Simulation summary

Crystal & Symmetry & Theory & Remark & Alloy formation enthalpy from the Cmcm parent compounds InRuGa and InFeGa [meV per atom] \\
\hline
intermetallic In4FeRu3Ga4 & #44 & PET-OMat-S (machine-learned potential) & doubtful: the cell and its end members may not have kept one structure & 14.35 \\